Computed values

1L AgBiP₂Se₆ (CuInP₂S₆ prototype), uniform polarization reversal at fixed lattice, starting with the dipole pointing up, s is the path length over all atoms / r2SCAN+rVV10 (remark: not checked against measurements) / V(top vacuum) − V(bottom vacuum) at s = 0.06 Å: 0.07 V / V(top vacuum) − V(bottom vacuum) at s = 0.16 Å: 0.05 V / V(top vacuum) − V(bottom vacuum) at s = 0.25 Å: 0.03 V / V(top vacuum) − V(bottom vacuum) at s = 0.33 Å: 0.01 V / V(top vacuum) − V(bottom vacuum) at s = 0.41 Å: 0.00 V